DFT results

tetragonal AlPS₄ (No. 82) by r2SCAN meta-GGA -> a 5.591 Å, c 8.709 Å